{"compound": "ZB GaAs", "system": "silver substituting for gallium (Ag_Ga), charge -1, spin 1/2, about C1 symmetry, nucleus: Ag with 4 As at 2.51 to 2.55 Å, part of the defect, 2.55 Å from the atom with the most spin", "method": "HSE", "remark": "transition-metal guests' couplings missed their lab check; sensitive to the k-mesh; the orbital term is left out, and may be large", "axial component b of the ¹⁰⁷Ag hyperfine tensor (A_∥ = A_iso + 2b) [MHz]": -11.7}